{"formula": "isolated neutral Os–Tl diatomic system", "case": "lowest electronic state found, head-on collision, by centre-of-mass energy", "xc": "scalar-relativistic CCSD(T)", "remark": "not checked against measurements; lacks spin-orbit coupling, which matters here", "distance of closest approach (at 100 eV) [Å]": 1.292}
{"formula": "isolated neutral Tc–Pb diatomic system", "case": "lowest electronic state found, head-on collision, by centre-of-mass energy", "xc": "scalar-relativistic CCSD(T)", "remark": "not checked against measurements; lacks spin-orbit coupling, which matters here; less sure, as one determinant describes the pair poorly", "distance of closest approach (at 1 eV) [Å]": 2.081, "distance of closest approach (at 3 eV) [Å]": 1.984, "distance of closest approach (at 30 eV) [Å]": 1.557}
{"formula": "isolated neutral Sn–Ta diatomic system", "case": "lowest electronic state found, head-on collision, by centre-of-mass energy", "xc": "scalar-relativistic CCSD(T)", "remark": "not checked against measurements; lacks spin-orbit coupling, which matters here; a point of its curve is missing", "distance of closest approach (at 1 eV) [Å]": 2.039, "distance of closest approach (at 3 eV) [Å]": 1.950}